{"formula": "Ca4SnAs", "sg": "P4/mmm, tetragonal", "xc": "GGA-PBEsol", "remark": "without LO-TO splitting", "highest zone-center phonon frequency [cm-1]": 200}
{"formula": "SrMg3Cd2", "sg": "P6/mmm, hexagonal", "xc": "GGA-PBEsol", "phonon-limited resistivity at 300 K [μΩ cm]": 16}